With HSE06, we obtain for wurtzite ZnSe (uniaxial ε_[11$\bar{2}$0] = +3%, ε$_⊥$ = 0) a theoretical band gap of 2.21 eV. Measurements on unstrained ZnSe (wurtzite, P63mc) find a band gap of 2.8 eV (300 K, direct).

Calculations on orthorhombic ScPd (space group Cmmm, No. 65) with r2SCAN yield a theoretical band gap of 0.00 eV. When ScPd (CsCl type, Pm-3m) is measured, the band gap is 0 eV (a metal, no gap).

With LAK, we obtain for hexagonal ZrRuSi (space group P$\bar{6}$2m, No. 189) (uniaxial strain ∥ [11$\bar{2}$0]: +4.5%) a theoretical band gap of 0.00 eV. When unstrained ZrRuSi (Fe2P type, P-62m) is measured, the band gap is 0 eV (a metal, no gap).

Calculations on orthorhombic Li$_8$SnGeO$_8$ (space group Amm2, No. 38) (under +4.5% shear between [010] and [001]) with DD-RSH-CAM yield a theoretical band gap of 7.12 eV.